{"compound": "Rb2K2HClBr2", "space_group": "P2/m", "method": "MS1", "theoretical bandgap [eV]": 4.36}